Relaxed structures from a DFT study of the reaction OH* + EtSH → SEt* + H2O (surface group's replacement) on amorphous InGaZnO4 with 6.9 OH per nm²

They can include metastable forms, forms that only their symmetry keeps from distorting, and reference structures, such as a clean host or a free molecule. Many lattices were held, and may come from another functional. Learned potentials proposed many of the starting structures, and made any amorphous part.

A slab (2 C, 12 Ga, 18 H, 12 In, 54 O, 1 S and 12 Zn atoms), relaxed in r2SCAN+rVV10 with the first 49 atoms held:
111
Lattice="10.829 0 0 0.3179 10.7511 0 0 0 27.5" pbc="T T F"
H 6.159 1.301 6.038
H 9.985 6.903 6
O 6.706 1.677 6.732
H 1.832 8.44 6.737
O 10.09 6.826 6.95
O 8.868 9.608 7.05
H 6.772 5.285 7.134
O 2.513 8.651 7.381
H 3.297 10.146 7.561
Zn 3.717 7.121 7.902
Zn 6.086 3.032 8.03
O 6.423 4.947 7.963
O 2.601 5.678 8.016
In 7.698 0.346 8.124
Zn 0.766 6.134 8.088
Ga 9.493 8.29 8.071
O 3.888 10.652 8.162
O 5.386 7.717 8.442
O 4.489 2.702 9.114
O 0.259 7.92 9.051
O 1.716 3.176 9.243
Zn 1.709 9.127 9.236
Ga 4.83 9.322 9.173
O 7.258 2.042 9.269
In 2.622 1.39 9.402
H 9.552 5.044 9.396
O 10.501 5.272 9.447
O 8.415 7.617 9.45
O 6.345 10.305 9.376
In 3.377 4.463 9.578
In 6.727 6.307 9.645
O 9.246 10.39 9.787
O 0.994 0.127 9.881
O 3.435 8.628 10.243
In 5.629 1.426 10.6
O 8.09 4.944 10.619
O 4.987 5.459 10.582
Ga 10.218 0.599 10.681
O 9.913 2.411 10.734
Zn 8.079 2.971 10.749
In 10.23 7.105 10.838
In 7.68 9.351 10.783
In 0.573 3.853 10.89
O 3.678 0.929 11.12
O 2.184 5.177 11.183
Zn 4.381 7.154 11.381
O 6.286 7.765 11.385
O 6.467 2.804 11.964
Zn 2.419 8.978 11.968
O 0.562 8.509 11.885
O 6.577 0.071 11.973
O 1.542 2.362 12.128
O 10.405 5.534 12.219
Zn 5.671 4.578 12.293
Ga 8.677 4.978 12.446
O 9.958 0.345 12.532
O 8.765 8.311 12.462
Ga 2.895 1.191 12.873
O 3.298 7.319 12.904
Ga 7.104 7.549 13.095
Ga 10.276 9.335 13.103
O 8.903 3.288 13.206
O 7.175 5.714 13.227
In 2.291 5.434 13.282
O 3.044 10.106 13.332
In 10.755 2.177 13.458
In 6.545 1.258 13.6
O 4.259 4.618 13.665
O 4.449 1.646 13.907
O 5.998 8.489 14.212
Zn 4.089 8.607 14.166
O 1.634 1.331 14.473
O 0.967 4.068 14.538
Ga 4.734 3.253 14.774
O 1.308 6.609 14.83
O 10.799 9.609 14.857
O 7.451 0.009 15.026
O 6.601 2.933 15.034
Ga 8.405 3.359 15.021
Zn 1.887 10.288 15.204
H 1.847 7.295 15.287
O 9.748 2.115 15.471
O 9.124 4.951 15.54
O 8.325 7.926 15.596
Ga 6.981 9.199 15.632
Zn 9.226 0.307 15.742
O 2.884 8.67 15.741
Ga 0.208 5.367 15.761
In 1.494 2.564 16.112
O 3.619 3.21 16.295
Zn 10.248 8.429 16.296
H 4.794 0.696 16.415
Ga 8.479 6.356 16.576
H 3.403 8.759 16.556
H 3.654 4.015 16.828
O 1.426 0.678 17.046
O 10.307 6.674 16.995
O 0.983 4.297 17.203
C 5.018 0.408 17.446
H 7.029 1.19 17.449
O 9.957 10.074 17.389
S 5.739 9.36 17.473
H 0.638 0.433 17.556
O 7.139 5.835 17.648
H 4.084 0.495 18.007
C 6.112 1.271 18.041
H 5.81 2.323 18.035
H 0.507 4.352 18.038
H 6.684 6.583 18.049
H 9.264 10.018 18.056
H 6.33 0.974 19.069

A slab (2 C, 12 Ga, 18 H, 12 In, 54 O, 1 S and 12 Zn atoms), relaxed in r2SCAN+rVV10 with the first 49 atoms held:
111
Lattice="10.829 0 0 0.3179 10.7511 0 0 0 27.5" pbc="T T F"
H 6.159 1.301 6.038
H 9.985 6.903 6
O 6.706 1.677 6.732
H 1.831 8.44 6.737
O 10.09 6.826 6.95
O 8.868 9.608 7.05
H 6.772 5.285 7.134
O 2.513 8.651 7.381
H 3.297 10.146 7.561
Zn 3.717 7.121 7.902
Zn 6.086 3.032 8.03
O 6.423 4.947 7.963
O 2.601 5.678 8.016
In 7.698 0.346 8.124
Zn 0.766 6.134 8.088
Ga 9.493 8.29 8.071
O 3.888 10.652 8.162
O 5.386 7.717 8.442
O 4.489 2.702 9.114
O 0.259 7.92 9.051
O 1.716 3.176 9.243
Zn 1.709 9.127 9.236
Ga 4.83 9.322 9.173
O 7.258 2.042 9.269
In 2.622 1.39 9.402
H 9.552 5.044 9.396
O 10.501 5.272 9.447
O 6.345 10.305 9.376
O 8.415 7.617 9.45
In 3.377 4.463 9.578
In 6.727 6.307 9.645
O 9.246 10.389 9.787
O 0.994 0.127 9.881
O 3.435 8.629 10.243
In 5.629 1.426 10.6
O 8.09 4.944 10.619
O 4.987 5.459 10.582
Ga 10.218 0.599 10.681
O 9.913 2.411 10.734
Zn 8.079 2.971 10.749
In 10.23 7.105 10.838
In 7.68 9.351 10.783
In 0.573 3.853 10.89
O 3.678 0.929 11.12
O 2.184 5.177 11.183
Zn 4.381 7.154 11.381
O 6.287 7.765 11.385
O 6.467 2.804 11.964
Zn 2.419 8.977 11.968
O 0.559 8.508 11.892
O 6.584 0.073 11.977
O 1.544 2.362 12.122
O 10.402 5.532 12.217
Zn 5.665 4.573 12.297
O 9.962 0.344 12.534
Ga 8.677 4.971 12.452
O 8.761 8.309 12.482
Ga 2.897 1.19 12.875
O 3.309 7.321 12.909
Ga 7.096 7.535 13.076
Ga 10.279 9.337 13.115
O 8.892 3.276 13.21
O 7.169 5.705 13.222
In 2.311 5.431 13.286
O 3.043 10.103 13.332
In 10.753 2.186 13.451
In 6.577 1.285 13.593
O 4.27 4.613 13.684
O 4.465 1.637 13.889
O 6.011 8.449 14.219
Zn 4.098 8.619 14.17
O 1.622 1.328 14.463
O 0.979 4.082 14.521
Ga 4.73 3.227 14.783
O 1.349 6.622 14.845
O 10.789 9.599 14.877
O 7.488 0.037 15.021
O 6.611 2.953 15.033
Ga 8.414 3.404 15.035
Zn 1.89 10.284 15.211
H 1.879 7.301 15.317
O 9.14 5.038 15.44
O 9.762 2.159 15.49
Ga 6.945 9.265 15.605
Ga 0.216 5.39 15.737
Zn 9.254 0.339 15.751
O 8.259 7.995 15.834
O 2.941 8.701 15.775
In 1.472 2.56 16.105
H 5.312 5.695 16.168
O 3.606 3.159 16.29
Zn 10.218 8.458 16.357
H 3.51 8.897 16.535
Ga 8.485 6.342 16.644
H 3.657 3.944 16.852
O 5.654 9.549 16.866
O 1.417 0.674 17.031
O 10.317 6.676 17
H 5.564 7.258 16.958
C 5.432 6.191 17.139
H 5.602 10.475 17.126
O 0.966 4.301 17.181
O 10.009 10.131 17.415
H 0.634 0.418 17.543
H 3.303 6.255 17.514
H 0.508 4.372 18.024
S 6.934 5.531 17.978
C 4.226 5.984 18.039
H 9.353 10.099 18.118
H 4.147 4.948 18.391
H 4.304 6.609 18.931
